Crystal; System; Method; Remark; Result
bond-breaking step NH₃* → NH₂* + hydrogen adatom on iridium (111) with a preadsorbed CH₂CHCH₂ density of 1.9 nm⁻²; 1.03 nm² of surface per periodic cell; harmonic transition-state theory on rev-vdW-DF2; this method missed its lab check on clean surfaces' barriers; "log10 k_fwd (s⁻¹) at 200 °C 2.0; log10 k_fwd (s⁻¹) at 300 °C 3.9; log10 k_fwd (s⁻¹) at 400 °C 5.2; 300 °C reverse rate constant per site at unit coverages, log10(k/s⁻¹) 5.8"
fluorine-assisted abstraction BH₃* + F* → BH₂* + HF* on Ru(0001) precovered with 11.8 F per nm²; 1.02 nm² of surface per periodic cell; harmonic transition-state theory on RPBE//rev-vdW-DF2; only an estimate, as no saddle converged; "log10 of the forward rate constant in site⁻¹ s⁻¹ at 200 °C and unit coverages -5.6; log10 of the forward rate constant in site⁻¹ s⁻¹ at 300 °C and unit coverages -2.3; log10 of the forward rate constant in site⁻¹ s⁻¹ at 400 °C and unit coverages 0.0"
RuCl(CO)₂(a) → RuCl(CO)(a) + CO(a), RuAl(110), Al/Ru termination; -; harmonic transition-state theory on optB88-vdW//rev-vdW-DF2; the same calculation in rev-vdW-DF2 missed its lab check on barriers; "log10 k_fwd (s⁻¹) at 200 °C 11.2; log10 k_fwd (s⁻¹) at 300 °C 11.5; log10 k_fwd (s⁻¹) at 400 °C 11.6; 300 °C reverse rate constant per site at unit coverages, log10(k/s⁻¹) 9.3"
reaction AlCpCl* → Al(Cp)* + Cl* on Al/Cu-terminated θ-CuAl2(101); -; harmonic transition-state theory on rev-vdW-DF2; this method missed its lab check on barriers; "log10 k_fwd (s⁻¹) at 200 °C 11.7; log10 k_fwd (s⁻¹) at 300 °C 11.8; log10 k_fwd (s⁻¹) at 400 °C 11.9; 300 °C reverse rate constant per site at unit coverages, log10(k/s⁻¹) 11.4"
CH₃CCH* → CH₂CCH* + H* step on a η2-CuAl(001) slab with Al/Cu termination, Miller indices referred to axes b < c < a; -; harmonic transition-state theory on RPBE//rev-vdW-DF2; the barrier may be too low, as DFT didn't follow the whole path; "log10 k_fwd (s⁻¹) at 200 °C -1.1; log10 k_fwd (s⁻¹) at 300 °C 1.2; log10 k_fwd (s⁻¹) at 400 °C 2.9; 300 °C reverse rate constant per site at unit coverages, log10(k/s⁻¹) 5.7; log10 of the reaction probability per gas-surface collision at 300 °C -4.5"
the reaction MoOCl3* → MoCl3* + O* on Si-terminated Mo5Si3(110); -; harmonic transition-state theory on RPBE//rev-vdW-DF2; "a bond is so stretched that an adsorbate may be little more than its pieces; the barrier may be far too high, as the path may not begin at the reactant's lowest pose"; "log10 k_fwd (s⁻¹) at 200 °C 5.3; log10 k_fwd (s⁻¹) at 300 °C 6.6; log10 k_fwd (s⁻¹) at 400 °C 7.6"
reaction Mo(CH2CHCH2)Cp(CO)2* → Mo(CH2CHCH2)Cp(CO)* + CO* on Mo(110) precovered with 11.4 O per nm²; 1.75 nm² of surface per periodic cell; harmonic transition-state theory on optB88-vdW//rev-vdW-DF2; "the same calculation in rev-vdW-DF2 missed its lab check on clean surfaces' barriers; the layer rearranges into a higher form than its reference, and a lower one may exist; the layer has a lower arrangement that the search missed; only an estimate, as no saddle converged; may be too fast, as any rise to the separated fragments isn't counted"; "log10 k_fwd (s⁻¹) at 200 °C -1.2; log10 k_fwd (s⁻¹) at 300 °C 1.1; log10 k_fwd (s⁻¹) at 400 °C 2.6"
Ni(CH₂CHCH₂)* → Ni* + CH₂CHCH₂* on the Al-terminated (10-11) surface of Ni₂Al₃; -; harmonic transition-state theory on rev-vdW-DF2; this method missed its lab check on barriers; "log10 k_fwd (s⁻¹) at 200 °C 3.9; log10 k_fwd (s⁻¹) at 300 °C 5.4; log10 k_fwd (s⁻¹) at 400 °C 6.5; 300 °C reverse rate constant per site at unit coverages, log10(k/s⁻¹) 6.5"
dissociation of adsorbed SiCl₂CH₂CHCH₂ into adsorbed SiClCH₂CHCH₂ and Cl on Ni/Si-terminated NiSi(010) (b < a < c setting); -; harmonic transition-state theory on RPBE//rev-vdW-DF2; -; "log10 k_fwd (s⁻¹) at 200 °C 10.2; log10 k_fwd (s⁻¹) at 300 °C 10.6; log10 k_fwd (s⁻¹) at 400 °C 10.9; 300 °C reverse rate constant per site at unit coverages, log10(k/s⁻¹) 8.1"
reaction Al(C2H5)(Cp)* → Al(Cp)* + C2H5* on Al-terminated NiAl(100); -; harmonic transition-state theory on r2SCAN+rVV10//rev-vdW-DF2; "the same calculation in rev-vdW-DF2 missed its lab check on barriers; an adsorbate's ring lies on the surface, and has nearly left its metal"; "log10 k_fwd (s⁻¹) at 200 °C 7.0; log10 k_fwd (s⁻¹) at 300 °C 7.9; log10 k_fwd (s⁻¹) at 400 °C 8.5; 300 °C reverse rate constant per site at unit coverages, log10(k/s⁻¹) 4.0"
the reaction ScCl3* → ScCl2* + Cl* on Al/Sc-terminated Al3Sc(111) precovered with 8.6 CH3 per nm²; 1.16 nm² cell; harmonic transition-state theory on rev-vdW-DF2; "this method missed its lab check on clean surfaces' barriers; the layer rearranges into a higher form than its reference, and a lower one may exist; only an estimate, as no saddle converged; may be too fast, as any rise to the separated fragments isn't counted"; "log10 k_fwd (s⁻¹) at 200 °C -5.5; log10 k_fwd (s⁻¹) at 300 °C -2.5; log10 k_fwd (s⁻¹) at 400 °C -0.3"
splitting of RhCl(PF₃)₂* into RhCl(PF₃)* and PF₃* on the (111) face of rhodium with preadsorbed zinc at 15.9 × 10¹⁴ cm⁻²; 1.57 nm² of surface per periodic cell; harmonic transition-state theory on rev-vdW-DF2; "this method missed its lab check on clean surfaces' barriers; it may split as it lands; no saddle was found on the path; may be too fast, as any rise to the separated fragments isn't counted"; "log10 k_fwd (s⁻¹) at 200 °C 1.5; log10 k_fwd (s⁻¹) at 300 °C 3.9; log10 k_fwd (s⁻¹) at 400 °C 5.7"
dissociation of adsorbed SiCl₄ into adsorbed SiCl₃ and Cl on the F-covered, Si-terminated TaSi₂(10-12) surface (15.7 F nm⁻²); 1.53 nm² of surface per periodic cell; harmonic transition-state theory on rev-vdW-DF2; "this method missed its lab check on clean surfaces' barriers; the surface itself rearranges; the layer rearranges into a lower form than its reference; the layer has a lower arrangement that the search missed; the barrier may be far too high, as the path may not begin at the reactant's lowest pose; counts from the reactant's rearranged layer; the top may be too high, as its layer is in a higher form than the reactant's; the search may have missed a lower arrangement of the layer; may include a further rebuilding of the surface; may be too fast, as any rise to the separated fragments isn't counted"; "log10 k_fwd (s⁻¹) at 200 °C -10.1; log10 k_fwd (s⁻¹) at 300 °C -6.3; log10 k_fwd (s⁻¹) at 400 °C -3.6"
the reaction SiFCH3* → CH3* + SiF* on Co/Si-terminated CoSi2(110); -; harmonic transition-state theory on rev-vdW-DF2; this method missed its lab check on barriers; "log10 k_fwd (s⁻¹) at 200 °C 2.6; log10 k_fwd (s⁻¹) at 300 °C 4.3; log10 k_fwd (s⁻¹) at 400 °C 5.4; 300 °C reverse rate constant per site at unit coverages, log10(k/s⁻¹) 3.4"
dissociation of adsorbed SiH₄ into adsorbed SiH₃ and H on I-covered, Si-terminated tetragonal MoSi₂(112) (6.5 I nm⁻²); 1.24 nm² of surface per periodic cell; harmonic transition-state theory on optB88-vdW//rev-vdW-DF2; "the same calculation in rev-vdW-DF2 missed its lab check on clean surfaces' barriers; the surface itself rearranges; the layer has a lower arrangement that the search missed"; "log10 k_fwd (s⁻¹) at 200 °C -3.4; log10 k_fwd (s⁻¹) at 300 °C -0.9; log10 k_fwd (s⁻¹) at 400 °C 0.9"
reaction Al(EtCp)I* → Al(EtCp)* + I* on Al/Co-terminated CoAl(110); -; harmonic transition-state theory on optB88-vdW//rev-vdW-DF2; "the same calculation in rev-vdW-DF2 missed its lab check on barriers; an adsorbate's ring lies on the surface, and has nearly left its metal; an earlier saddle may be higher"; "log10 k_fwd (s⁻¹) at 200 °C 6.6; log10 k_fwd (s⁻¹) at 300 °C 7.5; log10 k_fwd (s⁻¹) at 400 °C 8.2"